First-principles data

BaW<sub>2</sub>Se<sub>6</sub> (C2/m) by HISS+SOC => lowest zone-centre optic mode frequency (negative when imaginary) 16.60 cm^-1
LaAuO (P4/nmm) by r²SCAN => lowest zone-centre optic mode frequency (negative when imaginary) 39.95 cm^-1, mean phonon thermal conductivity κ<sub>ph</sub> at a temperature of 300 K 2.183 W m⁻¹ K⁻¹, basal-plane (⊥ c) lattice thermal conductivity at T = 300 K 2.963 W m⁻¹ K⁻¹, lattice thermal conductivity parallel to c (300 K) 0.623 W m⁻¹ K⁻¹, direction-averaged lattice contribution to the thermal conductivity at 300 K with every element isotopically pure 2.189 W m⁻¹ K⁻¹